Computed values

MgCd2Te3 [Cc, monoclinic] (+1% uniaxial strain along [010]) was studied in r2SCAN meta-GGA, where its effective mass of electrons equals 0.14 m_0.
LaInCl6 [C2/c, monoclinic] (on the lattice of YInCl6) was studied in rev-vdW-DF2, where its mean NN distance equals 2.622 Å and its average nearest-neighbor distance at the 6-coordinate La site equals 2.766 Å.